According to GFN1-xTB (tight binding), a two-dimensional structure of Pt4Se5S3 (remark: doubtful: the cell and its end members may not have kept one structure) has a mixing energy relative to isostructural PtS2 and PtSe2 sheets of -9.626 meV per atom.